[r2SCAN+D3(BJ)] NaCaClBr2(100) slab (Cmcm, No. 63), 4.1 Å slab (remark: doubtful: it includes the strain energy of another functional's geometry): surface energy σ = 0.34 J/m2
[DFT (PBEsol)] Ti2Nb3Ru5(100) slab (C2/m, No. 12), 6.5 Å slab: calculated band gap Eg = 0.00 eV
[HSE06 hybrid DFT] Pd6InBi2, (10-10)-oriented film, thickness ≈ 13 Å, indices referred to the ordered cell: calculated band gap Eg = 0.00 eV
[MACE-MPA-0 (machine-learned potential)] SrPbSi (Pnma): enthalpy of formation = -0.21 eV/atom
[vdW-DF-cx] SrLaRh5As2 (P4/mmm), Zr substituting for La, 1 in 4 (remark: doubtful: it includes the strain energy of another functional's geometry): energy of substitution = -1.15 eV
[MS1] Ta4MoS3Se7 (Cm), Sb substituting for S (site 1 of 3), 1 in 9 (remark: doubtful: it includes the strain energy of another functional's geometry): energy of substitution = 2.46 eV
[HSE06 hybrid DFT] RbLiPbCl6 (P312), (11-20) surface, 6.6 Å film: surface energy σ = 0.06 J/m2
[BLYP] RuCo2Ni3Al6 (Pmm2): electronic density of states near the Fermi level (within about 0.4 eV) = 0.445 states/eV per atom, spin polarisation of the electronic states near the Fermi level = 2.16 %, max. atomic spin moment ms = 0.336 μB
[PET-MAD-S 1.6 (machine-learned potential)] Ba4Ca5Se3Te6 (C2, No. 5): transverse elastic wave velocity in the polycrystal = 2.179 km s⁻¹, θD^el = 220.3 K
[DFT (PBEsol)] Mg2Pd (I41/amd), neutral Pd vacancy, 48-atom cell, Mg-rich: defect formation enthalpy ΔHf = 0.31 eV
[DFT (PBEsol)] Sr2HfZrO6 (P4/m, No. 83): bulk elastic modulus = 160 GPa
[PET-OMat-S (machine-learned potential)] V3NiPt (Cmcm, No. 63): enthalpy of formation = -0.32 eV/atom